Computed values

Compound  Symmetry  Case  Theory  Result
VPbO2  R-3m  -2% uniaxial strain along [11-20]  PBEsol+SOC  density of states within about 0.2 eV of the Fermi level 0.821 states/eV per atom; largest spin moment on one atom 1.658 μB; largest orbital moment on one atom, in size 0.049 μB
CrW₂Si₂C₅  P3m1, #156  on the lattice of W2HfSi2C5  PBEsol+SOC  density of states within about 0.2 eV of the Fermi level 0.416 states/eV per atom; largest spin moment on one atom 1.774 μB; largest orbital moment on one atom, in size 0.031 μB
Rh₂MgBaN₂  P4/mmm, #123  on the lattice of CaMgRh2N2  AM05  density of states within about 0.2 eV of the Fermi level 0.678 states/eV per atom
Cu₃Nb₄  P6/mmm, #191  -  DFT (r2SCAN)  density of states within about 0.2 eV of the Fermi level 0.862 states/eV per atom